Computed values

When a Rh substitutional on Ti (RhTi) in tetragonal SrTiO3 (charge 0, spin 1/2, about C1 symmetry, nucleus: Rh with 6 O at 1.93 to 2.01 Å, part of the defect and with the most spin) is calculated with DD-PBE0 on HSE06 geometries (remark: transition-metal guests' couplings missed their lab check; some of the distortion may be the host's own; the orbital term is left out, and may be large), the isotropic ¹⁰³Rh hyperfine coupling a is 38.6 MHz and the anisotropic ¹⁰³Rh hyperfine constant b (A∥ = a + 2b) is 22.7 MHz.

We ran r²SCAN on HSE06 geometries on an interstitial Rh atom (Rh(i)) in beta-Si3N4 (charge +1, spin 1, about S6 symmetry, nucleus: Rh with 6 N at 2.46 Å and 6 Si at 2.81 Å, part of the defect and with the most spin) (remark: transition-metal guests' couplings missed their lab check; the orbital term is left out, and may be large) and found that its isotropic ¹⁰³Rh hyperfine coupling a is 88.8 MHz and its anisotropic ¹⁰³Rh hyperfine constant b (A∥ = a + 2b) is 6.98 MHz.

We ran HSE06 on a Rh substitutional on Zr (RhZr) in monoclinic ZrO2 in P21/c (charge +1, spin 1, about C1 symmetry, nucleus: Rh with 6 O at 1.82 to 2.14 Å, part of the defect and with the most spin) (remark: transition-metal guests' couplings missed their lab check; the orbital term is left out, and may be large) and found that its isotropic ¹⁰³Rh hyperfine coupling a is 38.2 MHz and its anisotropic ¹⁰³Rh hyperfine constant b (A∥ = a + 2b) is -10.7 MHz.

We ran PBEsol on HSE06 geometries on Rh on Al's site in alpha-Al2O3 in R-3c (charge +2, spin 1, about C1 symmetry, nucleus: Rh with 6 O at 1.84 to 1.98 Å, part of the defect and with the most spin) (remark: transition-metal guests' couplings missed their lab check; the orbital term is left out, and may be large) and found that its isotropic ¹⁰³Rh hyperfine coupling a is 22.3 MHz and its anisotropic ¹⁰³Rh hyperfine constant b (A∥ = a + 2b) is -9.13 MHz.